We ran r²SCAN+rVV10 on SiH2Cl2 on GaN(10-10) with NH2 on all top Ga sites and H on all top N sites, one per site (coverage 1.01 per nm², intact) and found that its closest bonding distance of adsorbate Si to surface N is 1.95 Å, its min. d(H···Cl), H-bond with surface N-H as the donor is 2.31 Å, its maximum change in Si–Cl bond length upon adsorption is 0.348 Å and its maximum change in Si–H bond length upon adsorption is 0.006 Å.